{"formula": "NiSn4", "sg": "I4/mmm", "case": "+2.4% biaxial strain in the (001) plane", "xc": "GGA-PBEsol", "lowest optical phonon at the zone centre (negative if imaginary) [cm⁻¹]": 11.40}
{"formula": "AlCs2ScTe4", "sg": "C2", "case": "+3% biaxial strain in the (001) plane", "xc": "GGA-PBEsol", "lowest optical phonon at the zone centre (negative if imaginary) [cm⁻¹]": 20.38, "mean electronic relative permittivity": 4.768, "long-wavelength refractive index (mean over directions)": 2.184}
{"formula": "MgZnGa", "sg": "F-43m", "xc": "GGA-PBEsol", "lowest optical phonon at the zone centre (negative if imaginary) [cm⁻¹]": 154.5, "electron-phonon coupling constant λ": 0.370, "electrons' mean free path at 300 K [nm]": 15.21}
{"formula": "BaFeRhP2", "sg": "I-4m2", "case": "-0.5% uniaxial strain along [001]", "xc": "GGA-PBEsol", "lowest optical phonon at the zone centre (negative if imaginary) [cm⁻¹]": 91.22}
{"formula": "CoGaMn2", "sg": "F-43m", "case": "+0.8% biaxial strain in the (111) plane", "xc": "GGA-PBEsol", "remark": "doubtful", "lowest optical phonon at the zone centre (negative if imaginary) [cm⁻¹]": 216.4}
{"formula": "Al5CuW4", "sg": "P4/mmm", "xc": "PET-OMat-S (machine-learned potential)", "lowest optical phonon at the zone centre (negative if imaginary) [cm⁻¹]": 48.65}
{"formula": "ReCu4In", "sg": "F-43m", "xc": "PET-OMat-S (machine-learned potential)", "lowest optical phonon at the zone centre (negative if imaginary) [cm⁻¹]": 73.55}
{"formula": "AlCuNiZr", "sg": "F-43m", "case": "-0.75% biaxial strain in the (001) plane", "xc": "EAM (force field)", "lowest optical phonon at the zone centre (negative if imaginary) [cm⁻¹]": 160.2}
{"formula": "c-BP", "case": "+2% uniaxial strain along [110]", "xc": "r2SCAN meta-GGA", "lowest optical phonon at the zone centre (negative if imaginary) [cm⁻¹]": 791.6, "mean electronic relative permittivity": 8.766, "long-wavelength refractive index (mean over directions)": 2.961, "experiment": "unstrained BP (zinc-blende, F-43m): electronic permittivity 8.2; unstrained BP (zincblende, F-43m): refractive index 3.1 (visible range)"}
{"formula": "CoMo3", "sg": "Pm-3n", "xc": "r2SCAN meta-GGA", "remark": "doubtful", "lowest optical phonon at the zone centre (negative if imaginary) [cm⁻¹]": 123.1}
{"formula": "CdHgSTe", "sg": "R3m", "xc": "MACE-MPA-0 (machine-learned potential)", "lowest optical phonon at the zone centre (negative if imaginary) [cm⁻¹]": 21.06}
{"formula": "HgSSe4Zn4", "sg": "R3m", "case": "-1% biaxial strain in the (10-10) plane", "xc": "HSE06 hybrid DFT", "lowest optical phonon at the zone centre (negative if imaginary) [cm⁻¹]": 24.71}
{"formula": "F3O3Rb3W", "sg": "R3", "xc": "CHGNet 0.3.0 (machine-learned potential)", "lowest optical phonon at the zone centre (negative if imaginary) [cm⁻¹]": 43.41}
{"formula": "ReTe2", "sg": "P63/mmc", "xc": "DFT-LDA", "lowest optical phonon at the zone centre (negative if imaginary) [cm⁻¹]": 26.07}
{"formula": "CdCu2S2SiTe2", "sg": "C2", "case": "+2% uniaxial strain along [001]", "xc": "GGA-PBEsol", "lowest optical phonon at the zone centre (negative if imaginary) [cm⁻¹]": 48.76}
{"formula": "Cd6S3Se2Te", "sg": "P31m", "xc": "r2SCAN meta-GGA", "lowest optical phonon at the zone centre (negative if imaginary) [cm⁻¹]": 36.20, "mean lattice thermal conductivity at 300 K [W/(m K)]": 5.248, "lattice thermal conductivity across the c axis at 300 K [W/(m K)]": 5.216, "lattice thermal conductivity along the c axis at 300 K [W/(m K)]": 5.314, "mean lattice thermal conductivity at 300 K with a single isotope of each element [W/(m K)]": 5.335}
{"formula": "Ta5V", "sg": "P4/mmm", "case": "-3% uniaxial strain along [110]", "xc": "HSE06 hybrid DFT", "lowest optical phonon at the zone centre (negative if imaginary) [cm⁻¹]": 41.85}
{"formula": "stannite CdCu2S4Sn", "case": "+2.4% uniaxial strain along [100]", "xc": "PET-MAD-S 1.6 (machine-learned potential)", "lowest optical phonon at the zone centre (negative if imaginary) [cm⁻¹]": 58.85}
{"formula": "AgBaGaZn2", "sg": "Imm2", "xc": "DFT-LDA", "lowest optical phonon at the zone centre (negative if imaginary) [cm⁻¹]": 43.09}
{"formula": "Cd4HgSSe4", "sg": "R3m", "case": "+0.8% biaxial strain in the (0001) plane", "xc": "r2SCAN meta-GGA", "lowest optical phonon at the zone centre (negative if imaginary) [cm⁻¹]": 19.55}
{"formula": "Al4AsGaSb4", "sg": "Imm2", "xc": "GGA-PBEsol", "lowest optical phonon at the zone centre (negative if imaginary) [cm⁻¹]": 47.56}
{"formula": "RuPt", "sg": "P4/mmm", "case": "+3.6% shear strain between [100] and [001]", "xc": "GGA-PBEsol", "lowest optical phonon at the zone centre (negative if imaginary) [cm⁻¹]": 152.1}
{"formula": "Al4NP2Bi", "sg": "Pmm2", "xc": "r2SCAN meta-GGA", "lowest optical phonon at the zone centre (negative if imaginary) [cm⁻¹]": 45.03}
{"formula": "Ge2Hf2NiPt", "sg": "R3m", "case": "on the lattice of Ti2PtNiGe2", "xc": "MACE-MPA-0 (machine-learned potential)", "lowest optical phonon at the zone centre (negative if imaginary) [cm⁻¹]": 86.04}